Simulation summary

1. amorphous In-Ga oxide (In:Ga = 1:5), Ga atom (bonded to 5 O; 3.38 Å from the defect) at interstitial H (charge -1; as a hydroxyl; nearest metals Ga at 2.4 Å, Ga at 2.5 Å, In at 2.6 Å, Ga at 3.0 Å and Ga at 3.1 Å): HSE06 on r²SCAN geometries (remark: such values missed their lab check; a learned potential made the glass; metals trap two of the electrons, and in HSE06 such forms are almost never as stable as charge +1) ⁷¹Ga NMR quadrupolar coupling parameter C_Q -17.0 MHz
2. β-Si<sub>3</sub>N<sub>4</sub>(0001) surface with 6.0 NH<sub>2</sub>/nm² and 6.0 NH/nm², reaction N-Si(SiCl3)Cl2* + NH2 → N-Si(SiCl3)Cl(NH2)* + Cl (ligand's substitution by a radical; following N-H* + Si2Cl6 → N-Si(SiCl3)Cl2* + HCl; the grafted Si is bonded to one NH of the surface; SiCl3 = trichlorosilyl), lateral cell size 1.50 nm²: r²SCAN+rVV10 TS bond length of the new Si-N bond 2.69 Å, saddle-point distance R(Si···Cl) of the bond broken in the reaction 2.07 Å
3. non-crystalline In–Ga–Zn oxide with [In]:[Ga]:[Zn] = 2:1:3, Zn atom (neighbours O at 1.96, 1.98, 2.14 and 2.37 Å; H at 1.61 Å; nearest metal Ga at 2.65 Å; 1.61 Å from the defect) at an O vacancy holding one H (charge -1; as H on metal; the missing O was bonded to 2 In, 1 Ga and 1 Zn; nearest metals In at 1.8 Å, In at 2.2 Å, Ga at 2.4 Å, Zn at 2.8 Å and Zn at 3.4 Å): r2SCAN (remark: not checked against measurements; a learned potential made the glass; it may ionize in a larger cell; metals trap two of the electrons, and in HSE06 such forms are almost never as stable as charge +1; includes a lasting rearrangement of the glass; without the cell's charged background, about 0.2 eV higher per unit of positive charge; with the core hole its sign may differ) initial-state ΔBE(Zn 1s) vs. the Zn mean in the defect-free film 0.41 eV, Zn 1s binding energy shift without final-state effects, relative to the same atom in the absence of the defect -0.52 eV
4. NHNH adsorbate on Ir(100): rev-vdW-DF2 d(N_ads–Ir_surf), shortest 2.08 Å, nitrogen–hydrogen bond length in the adsorbate 1.03 Å, nitrogen–nitrogen bond length in the adsorbate 1.45 Å